| compound | functional | drive-in [nm] | sheet resistance [Ω/sq] | slope at the junction [nm/decade] | active dopant at the surface [10¹⁹ cm⁻³] |
|---|---|---|---|---|---|
| layer of silicon 15 nm thick, doped with 6×10²⁰ cm⁻³ arsenic on a substrate with 3×10¹⁸ cm⁻³ boron and held at 1250 °C for 0.2 s with the interstitial concentration scaled by a factor of 0.5 | VASP (LDA) | 15.3 | 275 | 1.78 | 20.5 |
| 20 nm of Si with 4×10²⁰ cm⁻³ P on 1×10¹⁸ cm⁻³ B, after 0.0015 s at 1250 °C | VASP (LDA) | 5.90 | 234 | 0.845 | 35.4 |
| 20 nm P-doped Si (5×10¹⁹ cm⁻³) on In-doped Si (1×10¹⁷ cm⁻³), annealed at 1200 °C for 0.05 s | Our DFT code (PBEsol) | 7.53 | 851 | 1.53 | 5.00 |